{"compound": "titanium indium nitride Ti₂InN", "space_group": "R3m, No. 160", "system": "(11-20) face, film thickness 7.6 Å", "method": "r2SCAN meta-GGA", "density of states within about 0.2 eV of the Fermi level [states/eV per atom]": 0.705}
{"compound": "B1 tantalum carbide", "system": "S dopant on a C site, site fraction 1/27", "method": "optPBE-vdW", "substitution energy [eV]": 1.32}
{"compound": "scandium aluminate perovskite", "space_group": "Pnma, No. 62", "system": "Sn dopant on a Sc site, site fraction 1/8", "method": "SevenNet-0+D3(BJ) (machine-learned potential)", "substitution energy [eV]": 6.38}
{"compound": "titanium cobalt germanide Ti₄Co₇Ge₆", "space_group": "Im-3m, No. 229", "system": "Zr dopant on a Ti site, site fraction 1/8", "method": "r2SCAN meta-GGA", "substitution energy [eV]": -0.34}
{"compound": "magnesium scandium silicide MgSc₂Si₂", "space_group": "P4/mbm, No. 127", "method": "HISS", "density of states within about 0.4 eV of the Fermi level [states/eV per atom]": 0.245}
{"compound": "scandium zirconium nickel silicide Sc₂ZrNi₄Si₄", "space_group": "Immm, No. 71", "method": "mBEEF", "density of states within about 0.4 eV of the Fermi level [states/eV per atom]": 0.493}
{"compound": "Sc₅SeS₅", "space_group": "P-1, No. 2", "system": "(010) face, film thickness 16.4 Å", "method": "HSE06 hybrid DFT", "remark": "doubtful: it includes the strain energy of another functional's geometry", "surface energy [J/m²]": 1.46}
{"compound": "Cu₂Ca₂AsSb", "space_group": "P-6m2, No. 187", "system": "neutral vacancy on the As sublattice, supercell size: 24 atoms", "method": "r2SCAN meta-GGA", "mean outward shift of the defect site's first shell of neighbours [Å]": 0.103, "largest shift of a host atom [Å]": 0.103}